Calculated properties

According to r2SCAN meta-GGA, Mg<sub>2</sub>Hg<sub>2</sub>Zn<sub>3</sub>Te<sub>7</sub> [R3m, #160] has an effective mass of electrons of 0.08 mₑ.
At the HISS+SOC level, SrPbSO<sub>6</sub> [P312, #149] shows an effective mass of electrons of 0.50 mₑ.
At the HSE06 hybrid DFT level, AlTlSb<sub>2</sub> [I-42d, #122] shows an effective mass of electrons of 0.02 mₑ.
According to HSE06 hybrid DFT, lithium aluminum disulfide [P-3m1, #164] has an effective mass of electrons of 0.42 mₑ.
At the DFT-LDA level, YSc<sub>2</sub>In<sub>3</sub>Se<sub>6</sub> [C2/m, #12] (remark: doubtful: the gap is so narrow that the bands may be inverted) shows an effective mass of electrons of 0.72 mₑ.
According to WC, ZnGaAlSe<sub>3</sub>Te [P1, #1] has an effective mass of electrons of 0.15 mₑ.
According to r2SCAN meta-GGA, BaAu2TiTe4 [I222] (remark: doubtful) has an effective mass of electrons of 1.27 mₑ.
According to r2SCAN meta-GGA, ordered In<sub>0.2</sub>Al<sub>0.8</sub>P [R3m, #160] has an effective mass of electrons of 0.34 mₑ.
According to r2SCAN+D4, HgZn4S5 [I-4m2] has an effective mass of electrons of 0.19 mₑ.
At the r2SCAN+D3(BJ) level, As2OSe2 [P21] shows an effective mass of electrons of 0.21 mₑ.
At the DFT-LDA level, CsRbHOI [Cm, #8] shows an effective mass of electrons of 0.35 mₑ.
According to WC, ordered Mg<sub>0.5</sub>Zn<sub>0.5</sub>Se [P3m1, #156] has an effective mass of electrons of 0.13 mₑ.
At the DFT (PBEsol) level, TiSi2C3 [P3m1] (remark: doubtful) shows an effective mass of electrons of 0.83 mₑ.
According to EV93, Cs2PdBr3Cl [Amm2] (remark: doubtful) has an effective mass of electrons of 1.18 mₑ.
At the HISS level, Mo<sub>3</sub>Si<sub>4</sub>Ge<sub>2</sub> [C2, #5] shows an effective mass of electrons of 0.44 mₑ.
According to DFT (PBEsol), CaMgW2O8 [I-4] (remark: doubtful) has an effective mass of electrons of 2.45 mₑ.
At the DFT (PBEsol) level, ordered AlP<sub>0.25</sub>As<sub>0.75</sub> [P-4m2, #115] shows an effective mass of electrons of 0.30 mₑ.
According to LDA+U, YScCu<sub>2</sub>O<sub>4</sub> [P-3m1, #164] (remark: doubtful) has an effective mass of electrons of 0.64 mₑ.
According to AM05, TaNb<sub>2</sub>N<sub>5</sub> [Cmc2<sub>1</sub>, #36] has an effective mass of electrons of 0.37 mₑ.
At the TASK level, B<sub>5</sub>N<sub>4</sub>P [I-4, #82] (remark: doubtful) shows an effective mass of electrons of 0.35 mₑ.
At the TASK level, Al<sub>2</sub>BP<sub>2</sub>As [P3m1, #156] (remark: doubtful) shows an effective mass of electrons of 0.34 mₑ.
At the r2SCAN meta-GGA level, MgBiAsO<sub>4</sub> [Cm, #8] shows an effective mass of electrons of 0.52 mₑ.
According to TPSS, Mg<sub>3</sub>Be<sub>2</sub>CdTe<sub>6</sub> [Cm, #8] has an effective mass of electrons of 0.18 mₑ.
According to N12, RaB<sub>2</sub>H<sub>6</sub> [R3m, #160] has an effective mass of electrons of 0.93 mₑ.